- antimony(III) sulfide (Sb<sub>2</sub>S<sub>3</sub>), 2D slab, isotropic in-plane strain of +1%: PW91 ionization energy 6.16 eV